Calculated properties

According to TPSS, tetragonal BaCu2GaS4 [I-42m] (remark: doubtful: it includes the strain energy of another functional's geometry) has a formation energy from the elements of -0.82 eV per atom.

According to r²SCAN+D3(BJ)-ATM, triclinic Na2YCuI5Br [P1] has a formation energy from the elements of -1.53 eV per atom.